- orthorhombic CaNiIn4 (space group Cmcm): LAK (remark: not checked against measurements) a-axis ρ₀λ figure of merit in the constant-mean-free-path approximation 12.2 ×10⁻¹⁶ Ω m², b-axis ρ₀λ figure of merit in the constant-mean-free-path approximation 23.8 ×10⁻¹⁶ Ω m², c-axis ρ₀λ figure of merit in the constant-mean-free-path approximation 16.8 ×10⁻¹⁶ Ω m², orientation-averaged ρ₀λ figure of merit in the constant-mean-free-path approximation 16.3 ×10⁻¹⁶ Ω m²